First-principles data

gaseous SiMeCl⁺, doublet, cation of: chloro(methyl)silicon by ωB97X-D3(BJ) → internuclear separation R(Si–C) 1.849 angstrom, internuclear separation R(Si–Cl) 1.965 angstrom, C–Si–Cl angle 119 degrees
CH3O* → HCHO* + H* on Co/Si-terminated CoSi(100) by optB88-vdW//rev-vdW-DF2 (remark: not checked against measurements) → ΔEr (each adsorbed species calculated separately) 0.59 eV
rutile tin(IV) oxide [P42/mnm], antimony–vacancy defect pair (Sb_Sn–V_Sn), charge -3, atom: Sb with 6 O at 1.89 to 2.07 Å, part of the defect by HSE06 ΔSCF on r2SCAN geometries (remark: such values missed their lab check, which had only other elements) → Sb 3d BE shift referenced to the antimony-on-tin defect with charge +1 -1.92 eV
Al(acetylacetonato)(CH3) on a (111)-oriented Pt substrate, acac: acetylacetonate by rev-vdW-DF2 → sum of net atomic Bader charges over the adsorbate 1.26 e, work function change upon adsorption at one adsorbate per 1.29 nm² -1.37 eV, top harmonic vibrational frequency of the adsorbed species 3122 1/cm
solid Zr(C6H10NO2)2(OtBu)2 (C6H10NO2 has SMILES CC([O-])=CC(=O)N(C)C), hypothetical C2/c molecular crystal with 2 formula units in the primitive cell, packing taken from the Ti analog by rev-vdW-DF2 → crystal density 1.309 g cm⁻³, lattice parameter along the unique axis 15.489 angstrom, lowest zone-center optical phonon frequency 22 1/cm
θ-aluminium oxide [C2/m], W_i diffusion, path: the lowest for long-range travel along one line, charge +2 by r2SCAN (remark: a rival form or path lies close; the supercell may bias an open shell's anisotropy; not checked against measurements) → migration barrier at a hydrostatic volumetric strain of -1.5% 1.119 eV, migration barrier at a hydrostatic volumetric strain of +1.5% 1.206 eV, Em at +2% biaxial (001) in-plane strain 1.270 eV, diffusion barrier under uniaxial [100] loading, strain -1% 1.242 eV, diffusion barrier under uniaxial [100] loading, strain +1% 1.096 eV
Ta(NH)Br2(ads) → TaNBr2(ads) + H(ads) on ε-TaN(10-11) (N termination) by harmonic transition-state theory on optB88-vdW//rev-vdW-DF2 (remark: the same calculation in rev-vdW-DF2 missed its lab check on barriers) → decadic logarithm of the forward rate coefficient in s⁻¹ at 200 °C 2.9, decadic logarithm of the forward rate coefficient in s⁻¹ at 300 °C 4.7, decadic logarithm of the forward rate coefficient in s⁻¹ at 400 °C 5.9, base-10 logarithm of the per-site reverse rate constant in s⁻¹ at 300 °C and unit coverages -2.2
Ti2AlC [P63/mmc], Cu migration by the vacancy mechanism, on Al's site, paired with a vacancy of Al by optB86b-vdW on r2SCAN geometries (remark: the same calculation in r2SCAN missed its lab check; diffusion in real samples may be far faster) → equilibrium-vacancy diffusion activation energy with μ_Al set to bulk Al 3.74 eV
monoclinic HfZrO4 (hafnium zirconate) [Pc], Al_i diffusion, an ordered alloy, path: the lowest for long-range travel along one line, charge +3 by PBEsol (remark: a rival form or path lies close; not checked against measurements) → activation volume for migration (positive when the barrier increases with pressure) -2.3 Å³, dE_m/dε for in-plane biaxial strain, (001) plane (ε > 0 in tension) 80 meV/%, strain sensitivity of the diffusion (migration) barrier, ∂Em/∂ε, uniaxial stress along [100], tension positive 16 meV/%
NiAl(110) (clean surface), C atom (bonded to O and Mo, and to Ni and Al of the surface; one of 2 alike) of intact adsorbed Mo(CO)6, coverage 1.08 × 10¹⁴ cm⁻² by r2SCAN on r2SCAN+rVV10 geometries (remark: at best metastable, as a reacted form is lower) → ground-state partial charge on C from Bader analysis 0.42 e, Bader charge of C with the core hole (hole charge included) -0.32 e, Bader electrons gained by the adsorbate upon core-hole creation (overestimates the charge transfer) 1.15
hydroxylated m-ZrO2(-111) surface (4.5 bridging OH/nm²), bis(ethylcyclopentadienyl)ruthenium adsorbed on a full inhibitor layer of butanal (bound by butanal + H* → C4H9O*; 3.0 per nm²), less one molecule per cell,, 1.33 nm² slab cell, gas phase at 10 Pa by transition-state theory on HSE06-D3(BJ)//r2SCAN+rVV10 (remark: not checked against measurements; with estimated vibrations) → log10(θ) at adsorption-desorption equilibrium for the intact molecule, 250 °C, reactions ignored -2.6
bare W(110), Hf(NO3)4 adsorbed on a full inhibitor layer of acetic acid (bound by AcOH → C2H3O2* + ½ H2; 7.4 per nm²), less one molecule per cell,, 1.48 nm² cell by transition-state theory on optB88-vdW//r2SCAN+rVV10 (remark: not checked against measurements; the adsorbed precursor is ionized, so this holds only at about one per cell; with estimated vibrations) → Arrhenius desorption activation energy of the intact molecule at 250 °C 1.16 eV, log10 of the rate constant for non-dissociative desorption in s⁻¹ at 150 °C 3.9, log10 of the rate constant for non-dissociative desorption in s⁻¹ at 250 °C 6.5, log10 of the rate constant for non-dissociative desorption in s⁻¹ at 350 °C 8.3
amorphous InGaZnO4 of low density (4.75 g/cm³), O atom (bonded to 3 In and 1 Ga at 1.87 to 2.42 Å), defect-free, quenched sample 1 by r2SCAN with semicore states (remark: such values missed their lab check; a learned potential made the glass) → ¹⁷O quadrupolar coupling constant C_Q 4.96 MHz
polar orthorhombic HfO2 (Pca2₁) with N on 3.12% of anion sites, charge-compensated by vacancies on 1.56% of O sites, (111)-oriented film, -2% biaxial strain, Hf32O61N2 supercell by PBEsol (remark: not checked against measurements) → a lattice parameter 5.188 angstrom, b-axis lattice parameter 4.984 angstrom, lattice constant c 5.031 angstrom
wurtzite AlN [P63mc], B on Al's site next to Mg on Al's site, in its lowest form at each charge by r2SCAN (remark: not checked against measurements) → relaxation volume in charge state -1 with the Fermi level at the valence band maximum -5.2 Å³, relaxation volume (charge state -1, electron reservoir at the CBM) -11.9 Å³, dE_f/dε_∥ ((001) biaxial strain, tension positive, charge state -1, EF = E_VBM) -21 meV/%, dE_f/dε for uniaxial stress ∥ [100] (ε > 0 in tension, q = -1, EF = E_VBM, min. over orientations) -21 meV/%, max. dE_f/dε over orientations (uniaxial stress ∥ [100], tensile ε > 0, q = -1, EF = E_VBM) 4 meV/%
Si(100)-(2×1):H (one H per dimer atom), reaction Si-H* + TaCl5 → Si-TaCl4* + HCl (ligand exchange on a hydrogen-ended surface), lateral cell size 1.18 nm² by RPBE//r2SCAN+rVV10 (remark: not checked against measurements) → energy change on reactant adsorption (adsorbed minus separated) 0.40 eV, reaction energy with reactants and products at infinite separation 1.36 eV, relative energy of the adsorbed product state before desorption (separated reactants = 0) 1.76 eV, energy required to desorb the gaseous product -0.40 eV
amorphous In-Ga-Zn-O (In:Ga:Zn = 2:1:3), Ga atom (bonded to 5 O; 2.75 Å from the defect) at interstitial H (charge +1; as a hydroxyl; nearest metals Zn at 2.3 Å, In at 2.3 Å, Zn at 2.4 Å, Ga at 2.7 Å and Zn at 3.0 Å) by LAK on r2SCAN geometries (remark: such values missed their lab check; a learned potential made the glass) → NQCC C_Q for Ga-71 -21.1 MHz
wurtzite Al0.75Sc0.25N with 33.3% Ga on the cation sublattice, cell and ions relaxed to zero stress, one Al20Ga16Sc12N48 SQS cell, single ferroelectric domain by r2SCAN (remark: the same calculation in r2SCAN+rVV10 missed its lab check) → d33 10.3 pm/V, d31 -4.0 pm/V, d15 -2.8 pm/V, film piezoelectric modulus d33,f under substrate clamping, along c 6.61 pm/V
dissociation of SiI2N(C(CH3)(NCH3))(CH3)* into SiIN(C(CH3)(NCH3))(CH3)* and I* on Si-terminated IrSi(011) (b < a < c setting) by harmonic transition-state theory on r2SCAN+rVV10//rev-vdW-DF2 (remark: the same calculation in rev-vdW-DF2 missed its lab check on barriers; no saddle, as the path falls straight to the products) → decadic logarithm of the forward rate coefficient in s⁻¹ at 200 °C 11.2, decadic logarithm of the forward rate coefficient in s⁻¹ at 300 °C 11.3, decadic logarithm of the forward rate coefficient in s⁻¹ at 400 °C 11.4, base-10 logarithm of the per-site reverse rate constant in s⁻¹ at 300 °C and unit coverages 3.5
amorphous organosilicate dielectric (SiCOH) containing one -CH3 group per silicon atom (simulated as Si22C22O33H66), reaction Si-O + H2 → Si-H + H-O of one molecule with one Si-O bond, with the unreacted molecule next to a single site chosen for low TS energy (bond length 1.64 Å, attacked Si bound to 2 O and 2 C, leaving O bound to 2 Si at 137° to the bond) by r2SCAN+rVV10 (remark: the glass is a bond-switching model) → Si–O distance (attacked atom to leaving atom) 1.64 angstrom, distance between the attacked Si and the attacking H of the molecule 4.12 angstrom, distance of the transferred hydrogen from the incoming molecule's attacking hydrogen 0.74 angstrom, distance of the transferred hydrogen atom from the leaving oxygen atom 2.81 angstrom
third transition state in the aqueous cleavage of the Si-O bond of Si(CH3)(OH)2-OH (a cluster model of a low-k organosilicate) by HF, 3 further explicit waters, etchant at 1 mol/L, associative path; at this point: Si-O breaks by B3LYP-D4/C-PCM → length of the Si–O bond to the leaving group 2.275 angstrom, modulus of the imaginary frequency ωi 130 1/cm
In2O3 in the amorphous phase, O atom (bonded to 3 In; 2.59 Å from the defect) at an O vacancy holding one H (charge +1; as H on metal; the missing O was bonded to 4 In; nearest metals In at 2.0 Å, In at 2.1 Å, In at 2.4 Å, In at 2.4 Å and In at 3.7 Å) by r2SCAN (remark: not checked against measurements; a learned potential made the glass; without the cell's charged background, about 0.2 eV higher per unit of positive charge; with the core hole its sign may differ) → initial-state contribution to the O 1s binding energy shift from the average over O atoms in the defect-free film 0.04 eV, defect-induced initial-state shift in the O 1s binding energy of the same atom 0.15 eV
interstitial H in amorphous In-Ga-Zn oxide (In:Ga:Zn = 1:3:2), mean over sites by HSE06 (relaxed in HSE06) (remark: a learned potential made the glass; not checked against measurements; the RPA puts such levels lower in energy) → charge transition level ε(+1/-1) below the CBM with the -1 state restricted to the hydride -0.56 eV
monoclinic HfO2 [P21/c], interstitial N, charge +1, C1 symmetry, local vibrational mode: the only one by r2SCAN (remark: its lab check passed, but had no case like this) → harm. freq. 872 1/cm, harmonic wavenumber after ¹⁴N → ¹⁵N isotopic substitution at the defect N atom 858 1/cm, harmonic wavenumber after ¹⁶O → ¹⁸O isotopic substitution of one oxygen atom 1.46 Å from the defect's nitrogen 857 1/cm
polar orthorhombic (Pca21) ZrO2 with Sc on 6.25% of the cation sites and compensating vacancies on 1.56% of the O sites, (001) film at -3% biaxial strain, one quasi-random Zr30Sc2O63 cell by r2SCAN+rVV10 → cell volume normalised by the number of cation sites 32.56 Å³, average polar anion displacement relative to the fluorite structure 0.294 angstrom, mean of the two in-plane normal stresses (positive in tension) -14.7 GPa
hydrogenated amorphous silicon carbonitride (SiCN:H) with 39% H (modelled as Si36N22C28H54), one Ar atom, at one cell's lowest site, centred 2.86 Å from the nearest atom of the undisturbed glass, closest contact Ar to H 2.88 Å by rev-vdW-DF2 on r2SCAN+rVV10 geometries (remark: not checked against measurements; the glass is a bond-switching model) → solution energy (relative to the free gas, negative if bound) -0.24 eV
cubic ScAl [Pm-3m], H_i diffusion, at the highest-energy saddle point for 3D diffusion, H coordinated by 2 Sc and 1 Al by r2SCAN → minimum H-Sc distance 1.81 angstrom, minimum H-Al distance 1.86 angstrom, separation of the hydrogen atom from the closest ideal H-neighboring scandium lattice site 1.74 angstrom, site-to-site distance d for the H jump 2.38 angstrom
Mo(110), with half a layer of O in threefold hollows (2×1), etch step HF(g) → F (on 2 Mo) + H (on 1 O) (HF splitting its H-F bond, starting over Mo and O), A = 1.12 nm² per surface cell by RPBE//r2SCAN+rVV10 (remark: not checked against measurements) → energy of adsorption before the reaction step (negative if bound) -0.02 eV, reaction energy with the separated reactants as the zero of energy -0.33 eV
antipolar Pbca-ZrO2 with 6.25% of the host cations replaced by yttrium and 1.56% of the oxygen sites left vacant to compensate, polar-phase (001) in-plane lattice, ε∥ = -2%, this phase in its lowest-energy epitaxial orientation, single quasirandom Zr30Y2O63 supercell by HSE06 on r2SCAN+rVV10 geometries (remark: not checked against measurements) → energy above the polar Pca2_1 film -29.5 meV per formula unit
ferroelectric o-phase (Pca21) Hf0.5Zr0.5O2 (001) layer between two grounded V (110) contacts, 8 cation layers, ordered cation arrangement, mismatch taken up by straining the bcc V, abrupt interfaces, no domain walls, P = 0 taken at cubic fluorite by LDA on r2SCAN+rVV10 geometries (remark: the same calculation in r2SCAN+rVV10 missed its lab check; includes any change in the interface's bonding) → switching-induced shift of the electron injection barrier (P away from minus toward the electrode) 0.40 eV
3C-SiC [F-43m], B on C's site, 3C polytype, charge +1, spin 1, about C3v symmetry by HSE06 (remark: the ground state is unsure) → net unpaired spin on all boron atoms combined 0.62 electrons, net unpaired spin on all carbon atoms combined 1.00 electrons, net unpaired spin on all silicon atoms combined 0.38 electrons
amorphous SiO2 film surface with an areal OH density of 4.1/nm², reaction toluidine → C7H8N* + H* (by N-H scission, opening one of the surface's Si-O bonds; toluidine = p-toluidine), slab cell with a surface area of 1.45 nm² by r2SCAN+rVV10 (remark: one patch of a glass that a learned potential made; the slab has a lower form) → r(H–O) for the bond formed, product structure 0.99 angstrom, r(N–Si) for the bond formed, product structure 1.73 angstrom